Calculated properties

Task: estimate the r2SCAN+rVV10 result for RbYBe2Cl8 [R-3].
Answer: average volume per atom 24.2 Å³ per atom

Task: estimate the r2SCAN meta-GGA result for Ni6Cu5Si [Cmmm].
Answer: imaginary dielectric function ε2 (interband only) at 0.5 eV 70, imaginary dielectric function ε2 (interband only) at 0.75 eV 55, imaginary dielectric function ε2 (interband only) at 1 eV 49, imaginary dielectric function ε2 (interband only) at 1.25 eV 38, imaginary dielectric function ε2 (interband only) at 1.5 eV 27 and imaginary dielectric function ε2 (interband only) at 2 eV 17

Q: What does r2SCAN meta-GGA give for the Ba-Mg-In compound Ba2Mg3In [R-3m]?
A: The shear modulus μ is 16.3 GPa, the Young's modulus of elasticity is 40.5 GPa, the Poisson's ratio (μ) is 0.24, the mass density is 3.91 g/cc, the B is 26.4 GPa and the universal anisotropy is 0.04.

Task: estimate the r2SCAN shifted to the HSE06 gap result for LiMoO2(PO4) [P21/c].
Answer: long-wavelength index of refraction 1.87, high-frequency dielectric constant ε∞ 3.48, real refractive index (589 nm) 1.91, optical birefringence (λ → ∞) 0.130, refractive-index anisotropy at 589 nm 0.139 and reciprocal dispersive power 27

Q: What does r2SCAN+U give for CoAlOsO6 (cobalt aluminum osmium oxide) [P-31c]?
A: The occupation n_2p per O atom is 4.9 and the centroid of the occupied O 2p PDOS (EF = 0) is -4.14 eV.

Q: What does r2SCAN+U give for Ba2Co2F11 (barium cobalt fluoride) [P32]?
A: The magnetic moment is 0.07 μB per atom.

Task: estimate the HSE06 hybrid DFT result for C8H11N3O4Zn [P-1].
Answer: calculated Eg^dir 4.16 eV and calculated band-gap energy (incl. SOC) 4.16 eV

Task: estimate the r2SCAN meta-GGA result for the Ba-Au-In compound BaAu5In2 [Immm].
Answer: average volume per atom 23.5 Å³ per atom

Q: What does r2SCAN+U give for MnP3O9 [P212121]?
A: The calculated band gap is 1.96 eV.

Q: What does r2SCAN shifted to the HSE06 gap give for Li2LaAlH8 (lithium lanthanum aluminum hydride) [P-1]?
A: The photon energy at which the direct absorption coefficient reaches 1 μm⁻¹ is 3.53 eV, the calculated absorption threshold measured from the band-gap energy is 0.89 eV, the photon energy at which the direct absorption coefficient reaches 10 μm⁻¹ is 3.80 eV, the direct contribution to the absorption coefficient at 589 nm is 0.00 per μm and the ideal PCE at 0.5 μm absorber thickness (direct transitions only) is 2.7 %.

Task: estimate the r2SCAN meta-GGA result for Hf5Mn4Cu [P4/mmm].
Answer: average volume per atom 16.8 Å³ per atom

Q: What does r2SCAN meta-GGA give for the Ti-Ni-Cu-In compound TiNiCuIn [F-43m]?
A: The orbital-resolved DOS at EF for Ti 3d (eV⁻¹ per Ti atom) is 0.98, the orbital-resolved DOS at EF for Ni 3d (eV⁻¹ per Ni atom) is 0.38, the orbital-resolved DOS at EF for Cu 3d (eV⁻¹ per Cu atom) is 0.14, the orbital-resolved DOS at EF for In 5s (eV⁻¹ per In atom) is 0.010 and the orbital-resolved DOS at EF for In 5p (eV⁻¹ per In atom) is 0.20.